DFT results

| Crystal | System | Method | Remark | Relative energy of the substitutional Ta–vacancy pair on Rh sites, referenced to the most stable Ta state there [eV] |
|---|---|---|---|---|
| Ta diffusion along the coincidence interface of Rh(111) with Ti-terminated TiN(111) | matched at 16:13 surface cells, rotated by 13.9°, TiN strained by -0.4% and -0.4% | PBEsol | the same calculation in r2SCAN missed its lab check; an idealized interface; metastable, as the host can rebuild around the defect | 1.54 |